Computed values

NiRuF6 (R-3)
functional: r²SCAN
G-modulus: 33 GPa
Young's modulus E: 78 GPa

HfTi2N3 (Immm)
functional: PBEsol
G-modulus: 180 GPa
Young's modulus E: 446 GPa

Tm5Y11O24 (P1)
functional: r²SCAN
G-modulus: 69 GPa
Young's modulus E: 179 GPa

Y₃SiN₂ (No. 194)
functional: r²SCAN
G-modulus: 84 GPa
Young's modulus E: 207 GPa

CaTb₂S₄ (No. 227)
functional: r²SCAN
G-modulus: 16 GPa
Young's modulus E: 45 GPa

TaV3 (Fm-3m)
functional: r²SCAN
G-modulus: 61 GPa
Young's modulus E: 161 GPa

Th₂Al₂C₃ (No. 58)
functional: PBEsol
G-modulus: 109 GPa
Young's modulus E: 263 GPa

Ge₃Te₄ (No. 1)
functional: r²SCAN
G-modulus: 11 GPa
Young's modulus E: 29 GPa